Calculated properties

Q: What does HSE06+D3 give for monoclinic Pt2SnO6 (space group C2/m)?
A: The average interlayer distance d is 4.352 Å.

Task: estimate the r²SCAN+D3(BJ) result for monoclinic Nb2ZrTe6 (space group C2/m).
Answer: average interlayer distance d 6.686 Å

Q: What does HSE06+D3 give for RhGaSe3 (space group P21/m)?
A: The average interlayer distance d is 9.750 Å.

Q: What does HSE06+D3 give for monoclinic ordered Hf0.25Zr0.5Ti0.25S2 (space group Pm)?
A: The average interlayer distance d is 5.972 Å.

Q: What does r²SCAN+D3(BJ) give for monoclinic MoNbSe2Te2 (space group Cm)?
A: The average interlayer distance d is 6.555 Å.

Q: What does rVV10 give for monoclinic PtVTiSe6 (space group Cm)?
A: The average interlayer distance d is 5.983 Å.

Task: estimate the r²SCAN+D3(BJ) result for monoclinic Pt4HfS2Se8 (space group Cm).
Answer: average interlayer distance d 5.812 Å

Q: What does r²SCAN+rVV10 give for monoclinic InTl5S4 (space group C2/m)?
A: The average interlayer distance d is 8.420 Å.

Task: estimate the HSE06+D3 result for monoclinic ordered Hf0.8Zr0.2S1.6Te0.4 (space group C2/m).
Answer: average interlayer distance d 6.435 Å

Task: estimate the HSE06+D3 result for monoclinic Zr3S3Se2Te (space group Cm).
Answer: average interlayer distance d 6.391 Å

Q: What does r²SCAN+D3(BJ) give for monoclinic TaHfS2Se2 (space group C2/m)?
A: The average interlayer distance d is 6.149 Å.

Task: estimate the r²SCAN+D3(BJ) result for MgV2Cl6 (space group C2/m) (remark: not the ground state).
Answer: average interlayer distance d 5.756 Å

Q: What does rVV10 give for monoclinic Sn3Ti2SSe9 (space group Cm)?
A: The average interlayer distance d is 5.941 Å.

Q: What does HSE06+D3 give for monoclinic CdLiI3 (space group C2/m)?
A: The average interlayer distance d is 11.97 Å.

Task: estimate the r²SCAN+D3(BJ) result for monoclinic Sn2Ti2ZrSe10 (space group C2/m).
Answer: average interlayer distance d 6.151 Å

Task: estimate the r²SCAN+D3(BJ) result for monoclinic Sn2VTiS8 (space group P2/m).
Answer: average interlayer distance d 5.712 Å